compound; case; theory; remark; ETS − E(gas-phase reactant) [eV]
CH3CH2I* decomposition to CH3CHI* and H* on the (111) face of iridium carrying 3.1 acetylacetonate groups per square nanometer; 1.61 nm² cell, acac: acetylacetonate; RPBE//rev-vdW-DF2; "the layer has a lower arrangement that the search missed; the layer rearranges into a higher form than its reference, and a lower one may exist; the search may have missed a lower arrangement of the layer"; 3.51
CH3CH2I* → CH2CH2I* + H* on Rh(111) already carrying 9.9 × 10¹⁴ F adatoms/cm²; 1.01 nm² cell; RPBE//rev-vdW-DF2; "the barrier may be too high, as the path starts above the reactants' lowest state; any barrier to entering the layer is left out"; 1.03